Computed values

Calculations on a surface O atom (bonded to H and 2 Hf; 0.3 Å below the adsorbate-free surface's top heavy atom) beside the adsorbed product of the step O-Hf(OtBu)3* + H2O → O-Hf(OH)(OtBu)2* + tBuOH (earlier: Hf(OtBu)4 binds at O-H and loses OtBu as tBuOH) on hydroxylated monoclinic HfO2(-111), with 2.3 terminal OH and 2.3 bridging OH per nm² (coverage 0.76 per nm²) with HSE06 ΔSCF on r2SCAN+rVV10 geometries (remark: its lab check passed, but had no case like this; the product may have lower forms) yield an O 1s binding energy (referenced to the vacuum level of the adsorbate-free surface, calibrated to one measured line) of 536.29 eV and an oxygen 1s core-electron binding energy shift (ΔCEBE) from the same level in the substrate of 1.10 eV.

With PBEsol ΔSCF on r2SCAN+rVV10 geometries, we obtain for a surface O atom (bonded to H and Si, and to B of the adsorbate; level with the adsorbate-free surface's top heavy atom) beside intact adsorbed BF3 on Si₀.₅Ge₀.₅(100) passivated with OH on the Si end and H on the Ge end of every dimer, switching sides from one dimer to the next in the row (θ = 0.82 nm⁻²) (remark: its lab check passed, but had no case like this; one random arrangement of the alloy) an O 1s binding energy (referenced to the vacuum level of the adsorbate-free surface, calibrated to one measured line) of 538.43 eV.

With PBEsol ΔSCF on r2SCAN+rVV10 geometries, we obtain for an O atom (bonded to C; one of 7 alike) of intact adsorbed Co2(CO)8 on Si-terminated bare CoSi₂(111) surface (outermost trilayer Si-Co-Si) (θ = 0.91 nm⁻²) (remark: its lab check passed, but had no case like this; at best metastable, as a reacted form is lower; a charge-transfer final state, so the main line may lie higher) an O 1s binding energy (referenced to the Fermi level, calibrated to one measured line) of 533.17 eV.

With HSE06 ΔSCF on r2SCAN+rVV10 geometries, we obtain for a surface O atom (bonded to H and Al, and to Hf of the adsorbate; level with the adsorbate-free surface's top heavy atom; one of 2 alike) beside intact adsorbed HfCl4 on α-Al₂O₃ with a hydroxylated (0001) facet carrying terminal OH at 5.1 nm⁻² and bridged OH at 5.1 nm⁻² (θ = 0.73 nm⁻²) (remark: its lab check passed, but had no case like this; a bond of the surface opens) an O 1s binding energy (referenced to the vacuum level of the adsorbate-free surface, calibrated to one measured line) of 538.49 eV and an oxygen 1s core-electron binding energy shift (ΔCEBE) from the same level in the substrate of 2.00 eV.

Calculations on a surface O atom (bonded to Zr, and to Ta of the adsorbate; accepting an H bond from O; 0.3 Å above the adsorbate-free surface's top heavy atom) beside the adsorbed product of the step O-H* + Ta(NtBu)(NEt2)3 → O-Ta(NtBu)(NEt2)2* + HNEt2 on OH-terminated m-ZrO₂(1̄11) (4.5 bridging OH nm⁻²) (θ = 0.75 nm⁻²) with HSE06 ΔSCF on r2SCAN+rVV10 geometries (remark: its lab check passed, but had no case like this; the product may have lower forms) yield an O 1s binding energy (referenced to the vacuum level of the adsorbate-free surface, calibrated to one measured line) of 534.43 eV and an oxygen 1s core-electron binding energy shift (ΔCEBE) from the same level in the substrate of -0.20 eV.

With r2SCAN ΔSCF on r2SCAN+rVV10 geometries, we obtain for an O atom (in CHMnO2; bonded to C and Mn) of the adsorbed product of the step O-Mn(EtCp)* + HCOOH → O-Mn(O2CH)* + EtCpH (earlier: Mn(EtCp)2 binds at O-H and loses EtCp as EtCpH) on low-cristobalite SiO₂ (101) facet terminated by single silanols at 4.9/nm² (θ = 0.61 nm⁻²) (remark: its lab check passed, but had no case like this; the product may have lower forms) an O 1s binding energy (referenced to the vacuum level of the adsorbate-free surface, calibrated to one measured line) of 538.03 eV, an oxygen 1s core-electron binding energy shift (ΔCEBE) from the same level in the substrate of 0.06 eV, an O 1s CLS in the initial-state approximation, relative to the substrate peak of 0.04 eV and a final-state (screening) contribution to the O 1s binding energy shift from the substrate line of 0.02 eV.

Calculations on an O atom (bonded to C, and to Ti of the surface) of intact adsorbed COS on TiN(100) (clean surface) (θ = 0.86 nm⁻²) with RPBE ΔSCF on r2SCAN+rVV10 geometries (remark: its lab check passed, but had no case like this) yield an O 1s binding energy (referenced to the Fermi level, calibrated to one measured line) of 531.24 eV.

With PBEsol ΔSCF on r2SCAN+rVV10 geometries, we obtain for an O atom (bonded to C; one of 2 alike) of intact adsorbed dicobalt hexacarbonyl tert-butylacetylene on adsorbate-free Mo(110) (θ = 0.65 nm⁻²) (remark: its lab check passed, but had no case like this; partly dissociated, with a bond stretched by over 18%; a charge-transfer final state, so the main line may lie higher) an O 1s binding energy (referenced to the Fermi level, calibrated to one measured line) of 532.63 eV.

With PBEsol ΔSCF on r2SCAN+rVV10 geometries, we obtain for an O atom (bonded to H and C, and to In of the surface; donating an H bond to O) of intact adsorbed MeOH on pristine bixbyite-type In₂O₃(111) (θ = 0.56 nm⁻²) an O 1s binding energy (referenced to the vacuum level of the adsorbate-free surface, calibrated to one measured line) of 538.26 eV and an oxygen 1s core-electron binding energy shift (ΔCEBE) from the same level in the substrate of 3.16 eV.

Calculations on an O atom (in CO; bonded to C, and to 3 Ta of the surface) of reacted CO2 (split into CO (on Ta) and O (on Ta)) on adsorbate-free Ta(110) (θ = 0.81 nm⁻²) with PBEsol ΔSCF on r2SCAN+rVV10 geometries (remark: other products may be lower) yield an O 1s binding energy (referenced to the Fermi level, calibrated to one measured line) of 532.54 eV.

With PBEsol ΔSCF on r2SCAN+rVV10 geometries, we obtain for a surface O atom (bonded to H and Ti, and to Mo of the adsorbate; donating an H bond to O; 0.1 Å above the adsorbate-free surface's top heavy atom) beside intact adsorbed MoOCl4 on hydroxylated anatase TiO₂ (001) facet with 4.7 singly coordinated OH groups per nm² (θ = 0.78 nm⁻²) (remark: its lab check passed, but had no case like this; the real surface's full reconstruction is left out) an O 1s binding energy (referenced to the vacuum level of the adsorbate-free surface, calibrated to one measured line) of 536.52 eV and an oxygen 1s core-electron binding energy shift (ΔCEBE) from the same level in the substrate of 0.83 eV.

Calculations on an O atom (bonded to H and C) of intact adsorbed acetic acid on bare 4H-SiC(11-20) (coverage 0.93 per nm²) with HSE06 ΔSCF on r2SCAN+rVV10 geometries (remark: at best metastable, as a reacted form is lower) yield an O 1s binding energy (referenced to the vacuum level of the adsorbate-free surface, calibrated to one measured line) of 537.88 eV.

With HSE06 ΔSCF on r2SCAN+rVV10 geometries, we obtain for an O atom (in CHO2; bonded to C, and to Ga of the surface; one of 2 alike) of reacted HCOOH (split into CHO2 (on Ga) and H (on O)) on bare (010) face of beta-Ga₂O₃ (θ = 0.73 nm⁻²) (remark: its lab check passed, but had no case like this; the surface is metastable, as it has a lower form; other products may be lower) an O 1s binding energy (referenced to the vacuum level of the adsorbate-free surface, calibrated to one measured line) of 538.88 eV and an oxygen 1s core-electron binding energy shift (ΔCEBE) from the same level in the substrate of 2.59 eV.

With r2SCAN ΔSCF on r2SCAN+rVV10 geometries, we obtain for an O atom (bonded to H and C, and to Si of the surface; donating an H bond to O) of intact adsorbed hexafluoroacetylacetone (enol) on bare (0001) face of beta-Si₃N₄ (θ = 0.67 nm⁻²) (remark: its lab check passed, but had no case like this; the surface is metastable, as it has a lower form; at best metastable, as a reacted form is lower) an O 1s binding energy (referenced to the vacuum level of the adsorbate-free surface, calibrated to one measured line) of 540.05 eV.

Calculations on a surface O atom (bonded to Sn, and to W of the adsorbate; 0.1 Å above the adsorbate-free surface's top heavy atom) beside the adsorbed product of the step O-H* + WF6 → O-WF5* + HF on SnO₂(110) (rutile), hydroxylated, with 4.7 terminal OH/nm² and 4.7 bridging OH/nm² (θ = 0.78 nm⁻²) with PBEsol ΔSCF on r2SCAN+rVV10 geometries (remark: its lab check passed, but had no case like this; the product may have lower forms) yield an O 1s binding energy (referenced to the vacuum level of the adsorbate-free surface, calibrated to one measured line) of 536.81 eV and an oxygen 1s core-electron binding energy shift (ΔCEBE) from the same level in the substrate of 0.87 eV.

With PBEsol ΔSCF on r2SCAN+rVV10 geometries, we obtain for a surface O atom (bonded to 3 Ru, and to Al of the adsorbate; 0.1 Å above the adsorbate-free surface's top heavy atom) beside intact adsorbed AlMeCl2 on O(2×2)/Ru(0001) surface with hcp-site O at 1/4 ML coverage (θ = 0.99 nm⁻²) (remark: its lab check passed, but had no case like this) an O 1s binding energy (referenced to the Fermi level, calibrated to one measured line) of 531.06 eV.